NaLi4CuAs2 (R3m, No. 160) by DFT-HSE06 => computed direct gap Eg^dir 1.49 eV, computed band-gap energy (incl. SOC) 1.42 eV
Cs2NaYBr6 (I4/m, No. 87), (110)-oriented surface by DFT-r2SCAN => γ_surf 0.20 J m⁻²
Yb3IrC4 (C2/m, No. 12) by r2SCAN+rVV10 (remark: the magnetic order is undecided) => magnetic moment 0.00 μ_B/atom
Cs2PdS (Cmcm, No. 63) by DFT-r2SCAN => mean atomic volume 31.3 Å³/atom
CrW2Mo2O15 (P-1, No. 2) by r2SCAN+rVV10 => mean atomic volume 13.0 Å³/atom
cubic spinel AgIn5S8 (F-43m, No. 216) by DD-r2SCANH with spin-orbit coupling => offset of the lowest direct gap above the band gap computed with DD-r²SCANH 0.05 eV
W9PbAs2 (P4/mmm), (001) surface by DFT-r2SCAN => γ_surf 0.32 J m⁻²
CsTa3Te3 (P21/m) by r2SCAN+rVV10 => surface energy of the most stable facet and termination 0.25 J m⁻²